DFT results

MACE-MPA-0 (machine-learned potential) predicts that CuIrScMg (F-43m, No. 216) has a lowest optical phonon at the zone centre (negative if imaginary) of 96.13 cm⁻¹.
r²SCAN gives AuNbTiHf (P4mm, No. 99) a lowest optical phonon at the zone centre (negative if imaginary) of 99.46 cm⁻¹.
PBEsol predicts that Zn2SrO3 (Immm, No. 71) has a lowest optical phonon at the zone centre (negative if imaginary) of 88.89 cm⁻¹.
r²SCAN gives SnSrSSe (P4/mmm, No. 123) (lattice parameters set to SrPbSSe values) a lowest optical phonon at the zone centre (negative if imaginary) of -141.8 cm⁻¹.
PBEsol gives Bi2Ag2SeTe3 (C2/m, No. 12) a lowest optical phonon at the zone centre (negative if imaginary) of 17.86 cm⁻¹.
PBEsol predicts that Sn2Si3C4Ge (P3m1) (-0.5% uniaxial strain along [11-20]) has a lowest optical phonon at the zone centre (negative if imaginary) of 67.64 cm⁻¹.
HSE06 predicts that ordered Sn1.5Si1.5Pb (P3m1, No. 156) has a lowest optical phonon at the zone centre (negative if imaginary) of 32.85 cm⁻¹.
MACE-MPA-0 (machine-learned potential) gives palmierite-type Nb2Ba3O8 a lowest optical phonon at the zone centre (negative if imaginary) of -93.42 cm⁻¹.